When Al(OH)2(H2O)-NHAl(OH)2(H2O) in water (before any attack on the bond shown by the dash, its lowest tautomer has a proton moved) is calculated with ωB97M-V/SMD//B3LYP-D4, the Wiberg bond order (WBO) of the aluminum–nitrogen bond to the leaving group is 0.43, the intrinsic atomic orbital (IAO) charge on the Al center is 1.55 e, the IAO atomic charge on the departing N atom is -1.07 e, the orbital energy of the HOMO is -10.821 eV and the LUMO energy level (E_LUMO, potentially a diffuse state) is 0.446 eV.
We ran r²SCAN on r²SCAN+rVV10 geometries on a free-standing (001) film of 6 cation layers cut from polar orthorhombic (Pca21) Hf0.5Zr0.5O2 (polar axis c, Hf and Zr in alternate planes, with 1 NH3 taken up on each face per 26 Å² cell, faces named by its polarization as cut) (remark: not checked against measurements; the film left that phase as it relaxed, and what it became depends on the search) and found that its slab energy in excess of the bulk crystal and free NH3 at 0 K, divided by the total area of both surfaces is 0.933 J/m² and its E_form from bulk monoclinic P21/c and free molecular NH3 at 0 K is 312.0 meV per cation.